1. CoSi, (001)-oriented film, approximately 9 Å thick, with Pd on the outermost Co sites: PBE density of states at the Fermi level 0.356 states/eV per atom
2. delafossite CoPdO2 [R-3m], (11-20) surface plane, film thickness 5.6 Å: PBEsol surface energy per unit area 1.73 J m⁻²
3. W2S3Se [P2/m], 2D sheet, 1-layer slab: MS2 (remark: doubtful) IP 5.85 eV
4. Pb [Fm-3m]: LDA (remark: doubtful) electronic DOS in a window of about ±0.4 eV centered on the Fermi energy 0.566 states/eV per atom